DFT results

formula & case & method & Pt–As nearest-neighbour bond length for charge 0 [Å] & displacement of Pt from the lattice site in charge state 0 [Å] & Pt–As nearest-neighbour bond length for charge -1 [Å] & displacement of Pt from the lattice site in charge state -1 [Å] \\
\hline
cubic BAs & Pt$_{\mathrm{B}}$ center & r²SCAN & 2.28 & 0.20 & 2.28 & 0.16 \\